First-principles data

Q: What does DFT (r2SCAN) give for neutral argon at an interstitial site (Ar_i) in La-Rh-Ga compound LaRhGa6 (P4/mmm, no. 123) (32-atom supercell, referenced to the pure elements)?
A: The E_form is 6.01 eV.